Simulation summary

We ran r²SCAN+D3(BJ) on PdBr₃ in C2/m, #12 and found that its formation energy from the elements is -0.51 eV/atom. When Cs₄RuO₄ in C2/m, #12 is calculated with r²SCAN+rVV10 (remark: doubtful: it includes the strain energy of another functional's geometry), the formation energy from the elements is -1.42 eV/atom.